Computed values

We ran r2SCAN+rVV10 on a C atom (bonded to 2 F and 2 C; one of 4 alike) of intact adsorbed octafluorocyclobutane on bare AlN (101̄0) substrate (coverage 1.08 per nm²) and found that its bond length d(C-F) is 1.33 Å, its min. C-C bond distance is 1.57 Å, its longest C–C bond length is 1.58 Å and its height along the surface normal, measured from the adsorbate-free slab's topmost heavy atom is 3.2 Å.

When a C atom (bonded to 2 F, and to 2 Si and 2 Ti of the surface) of intact adsorbed CF2 on clean (001) face of TiSi₂ in the C54 structure (coverage 0.64 per nm²) is calculated with r2SCAN+rVV10 (remark: the thin slab distorts; the surface is metastable, as it has a lower form; at best metastable, as a reacted form is lower), the bond length d(C-F) is 1.46 Å, the C(adsorbate)-Si(surface) bond distance is 1.92 Å, the C(adsorbate)-Ti(surface) bond distance is 2.72 Å and the height along the surface normal, measured from the adsorbate-free slab's topmost heavy atom is 1.0 Å.